Formula; Symmetry; System; Theory; Remark; E_surf [J m-2]
tetragonal HgAg₂GeSe₄(100) slab; #121; 14.7 Å film; vdW-DF-C09; doubtful: it includes the strain energy of another functional's geometry; 0.61
tetragonal YTe₂(100) slab; #129; 19.7 Å film; GGA-PBEsol; -; 0.50
tetragonal IrRb₄O₄(100) slab; #87; 16.3 Å film; DFT-LDA; "not the ground state; doubtful: it includes the strain energy of another functional's geometry"; 0.68
Sr2CoReO6; P21/c; (010) surface, 11.0 Å film; r2SCAN+rVV10; "not the ground state; doubtful: it includes the strain energy of another functional's geometry"; 1.52
monoclinic In₂AuPd₈(001) slab; #12; 12.1 Å film; r²SCAN; -; 1.50
SrMgPtGa2; Imm2; (100) surface, 6.5 Å film; rev-vdW-DF2; doubtful: it includes the strain energy of another functional's geometry; 1.04
ZrCoSi; P21/m; (010) surface, 3.8 Å film; GGA-PBEsol; -; 2.47
MgZn3SeTe3; Cm; (010) surface, 10.7 Å film; r2SCAN+D3(BJ); doubtful: it includes the strain energy of another functional's geometry; 0.40
rhombohedral germanium monosulfide(112̄0) slab; #160; 9.4 Å film; DFT-LDA; doubtful: it includes the strain energy of another functional's geometry; 0.61
Sc2NiAg; P4/mmm; (110) surface, 6.7 Å film; DFT-LDA; doubtful: it includes the strain energy of another functional's geometry; 1.41
tetragonal Rh₃YP(100) slab; #107; 3.9 Å film; vdW-DF-C09; doubtful: it includes the strain energy of another functional's geometry; 2.11
tetragonal MgCa₄(110) slab; #87; 6.8 Å film; r²SCAN; -; 0.53